Calculated properties

When hexagonal CdS₂Ta (P6₃/mmc, hexagonal) is calculated with r2SCAN, the lowest Drude plasma frequency in any crystal direction is 2.44 eV, the maximum directional plasma frequency ω_p,max is 4.58 eV, the root-mean-square band velocity at E_F is 5.22 10⁵ m/s, the resistivity scaling figure of merit ρ_0 × λ is 16.3 10⁻¹⁶ Ω m², the ρ × λ (best axis) is 12.6 10⁻¹⁶ Ω m² and the resistivity × electron MFP, worst axis is 39.9 10⁻¹⁶ Ω m².

When tetragonal CScW₂ (I4/mmm, tetragonal) is calculated with r2SCAN, the lowest Drude plasma frequency in any crystal direction is 4.56 eV, the maximum directional plasma frequency ω_p,max is 4.72 eV, the root-mean-square band velocity at E_F is 4.27 10⁵ m/s, the resistivity scaling figure of merit ρ_0 × λ is 10.6 10⁻¹⁶ Ω m², the ρ × λ (best axis) is 10.5 10⁻¹⁶ Ω m² and the resistivity × electron MFP, worst axis is 10.8 10⁻¹⁶ Ω m².

We ran r2SCAN on SrPtSiN (P4/nmm) and found that its lowest Drude plasma frequency in any crystal direction is 2.62 eV, its maximum directional plasma frequency ω_p,max is 3.45 eV, its root-mean-square band velocity at E_F is 5.88 10⁵ m/s, its resistivity scaling figure of merit ρ_0 × λ is 28.8 10⁻¹⁶ Ω m², its ρ × λ (best axis) is 25.1 10⁻¹⁶ Ω m² and its resistivity × electron MFP, worst axis is 40.8 10⁻¹⁶ Ω m².

We ran r2SCAN on rhombohedral CaO₂Tl₅ (R3̄m, rhombohedral) and found that its lowest Drude plasma frequency in any crystal direction is 0.19 eV, its maximum directional plasma frequency ω_p,max is 5.95 eV, its root-mean-square band velocity at E_F is 9.18 10⁵ m/s, its resistivity scaling figure of merit ρ_0 × λ is 20.4 10⁻¹⁶ Ω m², its ρ × λ (best axis) is 13.6 10⁻¹⁶ Ω m² and its transport spin polarisation P_t (negative for minority spin) is 0.0 %.

When orthorhombic PdTh (Cmcm, orthorhombic) is calculated with r2SCAN, the lowest Drude plasma frequency in any crystal direction is 4.12 eV, the maximum directional plasma frequency ω_p,max is 4.54 eV, the root-mean-square band velocity at E_F is 4.84 10⁵ m/s, the resistivity scaling figure of merit ρ_0 × λ is 14.2 10⁻¹⁶ Ω m², the ρ × λ (best axis) is 12.3 10⁻¹⁶ Ω m² and the resistivity × electron MFP, worst axis is 16.4 10⁻¹⁶ Ω m².

We ran PBE on orthorhombic FePW (Pnma, orthorhombic) and found that its lowest Drude plasma frequency in any crystal direction is 1.82 eV, its maximum directional plasma frequency ω_p,max is 2.43 eV, its root-mean-square band velocity at E_F is 1.69 10⁵ m/s, its resistivity scaling figure of merit ρ_0 × λ is 20.5 10⁻¹⁶ Ω m², its ρ × λ (best axis) is 15.0 10⁻¹⁶ Ω m² and its resistivity × electron MFP, worst axis is 26.0 10⁻¹⁶ Ω m².

When trigonal BIr₃Ru (P3m1, trigonal) is calculated with PBEsol, the lowest Drude plasma frequency in any crystal direction is 4.07 eV, the maximum directional plasma frequency ω_p,max is 8.01 eV, the root-mean-square band velocity at E_F is 5.90 10⁵ m/s, the resistivity scaling figure of merit ρ_0 × λ is 6.2 10⁻¹⁶ Ω m², the ρ × λ (best axis) is 4.8 10⁻¹⁶ Ω m² and the resistivity × electron MFP, worst axis is 16.2 10⁻¹⁶ Ω m².

When NiPo2Cl (R-3m) is calculated with r2SCAN, the lowest Drude plasma frequency in any crystal direction is 2.12 eV, the maximum directional plasma frequency ω_p,max is 4.21 eV, the root-mean-square band velocity at E_F is 6.04 10⁵ m/s, the resistivity scaling figure of merit ρ_0 × λ is 22.7 10⁻¹⁶ Ω m², the ρ × λ (best axis) is 17.2 10⁻¹⁶ Ω m² and the resistivity × electron MFP, worst axis is 64.0 10⁻¹⁶ Ω m².

When tetragonal P₃SZr₂ (P4mm, tetragonal) is calculated with PBEsol, the lowest Drude plasma frequency in any crystal direction is 1.30 eV, the maximum directional plasma frequency ω_p,max is 5.66 eV, the root-mean-square band velocity at E_F is 7.74 10⁵ m/s, the resistivity scaling figure of merit ρ_0 × λ is 19.8 10⁻¹⁶ Ω m², the ρ × λ (best axis) is 13.8 10⁻¹⁶ Ω m² and the resistivity × electron MFP, worst axis is 147.1 10⁻¹⁶ Ω m².

We ran r2SCAN on Ag3O (P6322) and found that its lowest Drude plasma frequency in any crystal direction is 2.06 eV, its maximum directional plasma frequency ω_p,max is 4.01 eV, its root-mean-square band velocity at E_F is 5.76 10⁵ m/s, its resistivity scaling figure of merit ρ_0 × λ is 37.6 10⁻¹⁶ Ω m², its ρ × λ (best axis) is 20.5 10⁻¹⁶ Ω m² and its resistivity × electron MFP, worst axis is 64.6 10⁻¹⁶ Ω m².

We ran r2SCAN on hexagonal HgPd₃Tl₂ (P6/mmm, hexagonal) and found that its lowest Drude plasma frequency in any crystal direction is 4.08 eV, its maximum directional plasma frequency ω_p,max is 7.64 eV, its root-mean-square band velocity at E_F is 8.04 10⁵ m/s, its resistivity scaling figure of merit ρ_0 × λ is 15.1 10⁻¹⁶ Ω m², its ρ × λ (best axis) is 8.9 10⁻¹⁶ Ω m² and its resistivity × electron MFP, worst axis is 23.4 10⁻¹⁶ Ω m².

When TaIr (P4/mmm) is calculated with PBE, the lowest Drude plasma frequency in any crystal direction is 7.39 eV, the maximum directional plasma frequency ω_p,max is 7.43 eV, the root-mean-square band velocity at E_F is 6.85 10⁵ m/s, the resistivity scaling figure of merit ρ_0 × λ is 6.4 10⁻¹⁶ Ω m², the ρ × λ (best axis) is 6.3 10⁻¹⁶ Ω m² and the resistivity × electron MFP, worst axis is 6.8 10⁻¹⁶ Ω m².